Simulation summary

Calculations on orthorhombic Al2GaP3 [Imm2, No. 44] with DFT (PBE) yield an enthalpy of formation of -0.56 eV/atom.